According to HSE06, KZnNpS3 (space group No. 63) has a computed direct band gap of 1.78 eV.
At the r²SCAN level, La2Rh2Al (space group Cmce) shows a main component V_zz of the EFG tensor at La of -11.1 ×10²¹ V/m², an asymmetry parameter η of the La EFG tensor of 0.40, a magnitude of C_Q(La) of 55.1 MHz, a highest nuclear quadrupole resonance frequency of lanthanum of 11.6 MHz, a main component V_zz of the EFG tensor at Rh of 11.3 ×10²¹ V/m² and an asymmetry parameter η of the Rh EFG tensor of 0.83.
At the r²SCAN shifted to the HSE06 gap level, Na2S4O6·2H2O (space group No. 5) shows a threshold energy for direct absorption of 1 per micrometer of 4.94 eV, a computed excess of the optical onset over the energy gap of 0.00 eV, a threshold energy for direct absorption of 10 per micrometer of 4.96 eV, a direct contribution to the absorption coefficient at 589 nm of 0.00 per μm and an ideal solar cell efficiency for a 0.5 μm thick absorber with direct absorption only of 0.0 %.
At the r²SCAN+rVV10 level, In2Bi (space group Immm) shows a density of electronic states at ε_F of 0.50 per eV per atom.
According to r²SCAN, the 119Sn Mössbauer spectrum of Mg3Ag5Sn (space group P63/mcm) has a Sn isomer shift relative to CaSnO3 or SnO2 of 2.22 mm/s.
According to r²SCAN+rVV10, ordered CsGdSe0.5S1.5 (space group No. 156) has an electron effective mass of 0.57 mₑ.
According to r²SCAN, MoGaGe (space group No. 43) has a Mo 4d orbital occupancy per atom of 5.5, a Mo 4d-band center vs. E_F (occupied states) of -2.46 eV, a Ga 4s orbital occupancy per atom of 1.0, a Ga 4s-band center vs. E_F (occupied states) of -6.89 eV, a Ga 4p orbital occupancy per atom of 2.1 and a Ga 4p-band center vs. E_F (occupied states) of -4.39 eV.
According to r²SCAN+rVV10, BaCeCuSeS2 (space group Cmcm) has a main component V_zz of the EFG tensor at Ba of 4.07 ×10²¹ V/m², an asymmetry parameter η of the Ba EFG tensor of 0.65, a magnitude of C_Q(Ba) of 23.2 MHz, a highest nuclear quadrupole resonance frequency of barium of 12.4 MHz, a main component V_zz of the EFG tensor at Cu of -2.25 ×10²¹ V/m² and an asymmetry parameter η of the Cu EFG tensor of 0.55.
According to r²SCAN+rVV10, BaIn2Se4 (space group Cccm) has a C11 of 80.4 GPa, a C12 of 18.0 GPa, a C13 of 17.0 GPa, a C22 of 46.3 GPa, a C23 of 17.6 GPa and a C33 of 48.0 GPa.
At the r²SCAN+rVV10 level, bismuth selenide (Bi2Se3) (space group No. 12) (remark: elastically unstable) shows a density ρ of 7.56 g/cm^3. In experiments on Bi2Se3 (tetradymite, R-3m), the density is 7.51 g/cm³.
According to r²SCAN+rVV10, RbKAuSb (space group Ama2) has a conduction-band density-of-states effective mass of 0.47 mₑ, an effective conduction band density of states (300 K) of 8.2e+18 cm⁻³, a gap to the next-higher conduction band of 0.46 eV, an effective mass of holes of 2.0 mₑ, a DOS effective mass m*_DOS (holes) of 2.2 mₑ and a N_V (300 K) of 8e+19 cm⁻³.
According to r²SCAN shifted to the HSE06 gap, Pr2H4S (space group R-3m) has a static refractive index n(0) of 2.55, an optical dielectric constant of 6.50, a n(589 nm) of 2.84, a birefringence Δn at long wavelengths of 0.179, a 589 nm birefringence of 0.377 and a threshold energy for direct absorption of 1 per micrometer of 2.21 eV.
At the r²SCAN shifted to the HSE06 gap+SOC level, RbTlH2Cl4 (space group I422) shows an ordinary index n_o at 589 nm (E ⊥ c) of 1.87 and a real part of the refractive index for E ∥ c at 589 nm of 1.78.
According to r²SCAN, MnIr2Ga4 (space group R-3m) has a Mn-site μ_spin magnitude (incl. SOC) of 3.63 Bohr magnetons and a net spin magnetic moment including spin–orbit interaction of 3.44 μB per formula unit.
According to r²SCAN+rVV10, CuAlSe2 (space group P42/m) has an energy offset between the first and second valence bands of 0.18 eV.
According to r²SCAN, Cr2RhN (space group No. 160) has a bare plasma frequency ω_pl of 2.39 eV, a root mean square (RMS) electron velocity on the Fermi surface of 2.11 ×10⁵ m/s, a ρλ of 20.6 ×10⁻¹⁶ Ω m², a lowest plasma frequency ω_p of 1.58 eV, a maximum Drude plasma frequency of 2.71 eV and a ρλ along the most favorable axis of 17.3 ×10⁻¹⁶ Ω m².
At the r²SCAN level, RbBS2O8 (space group No. 130) shows a volume per atom of 13 A^3/atom.
According to r²SCAN+rVV10, La3SnO (space group No. 65) has an interband imaginary permittivity ε″ at 0.5 eV of 60, an interband imaginary permittivity ε″ at 0.75 eV of 49, an interband imaginary permittivity ε″ at 1 eV of 27, an interband imaginary permittivity ε″ at 1.25 eV of 20, an interband imaginary permittivity ε″ at 1.5 eV of 19 and an interband imaginary permittivity ε″ at 2 eV of 15.
According to r²SCAN+U, CaMn2O4 (space group No. 63) has a main component V_zz of the EFG tensor at Ca of 1.68 ×10²¹ V/m², an asymmetry parameter η of the Ca EFG tensor of 0.15, a magnitude of C_Q(Ca) of 1.66 MHz, a highest nuclear quadrupole resonance frequency of calcium of 0.355 MHz, a main component V_zz of the EFG tensor at Mn of 0.96 ×10²¹ V/m² and an asymmetry parameter η of the Mn EFG tensor of 0.22.
According to r²SCAN+rVV10, C2H8Li2N8O8 (space group C2/c) has a nearest-neighbour O–H distance of 0.97 angstrom, a nearest-neighbour O–N distance of 1.25 angstrom, a shortest N–N distance of 1.28 angstrom, a nearest-neighbour C–N distance of 1.34 angstrom and a nearest-neighbour Li–O distance of 2.02 angstrom.
At the r²SCAN level, NiPd6Zn5 (space group No. 65) shows a bare plasma frequency ω_pl of 4.03 eV, a root mean square (RMS) electron velocity on the Fermi surface of 5.35 ×10⁵ m/s, a ρλ of 18.2 ×10⁻¹⁶ Ω m², a lowest plasma frequency ω_p of 2.89 eV, a maximum Drude plasma frequency of 5.16 eV and a ρλ along the most favorable axis of 12.2 ×10⁻¹⁶ Ω m².
At the r²SCAN shifted to the HSE06 gap level, Cs2BaHgF6 (space group No. 225) shows a threshold energy for direct absorption of 10 per micrometer of 5.95 eV, a direct contribution to the absorption coefficient at 589 nm of 0.00 per μm and an ideal solar cell efficiency for a 0.5 μm thick absorber with direct absorption only of 0.0 %.
According to r²SCAN, LiPmGeO4 (space group No. 60) has a nearest-neighbour Ge–O distance of 1.75 angstrom, a nearest-neighbour Li–O distance of 1.98 angstrom and a nearest-neighbour Pm–O distance of 2.35 angstrom.
According to r²SCAN, Pd7Cu2Zn2 (space group No. 12) has a CIELAB lightness L* of 82, a colour parameter a* of 0.00, a CIELAB b* of 3 and a chroma (C*_ab) of 3.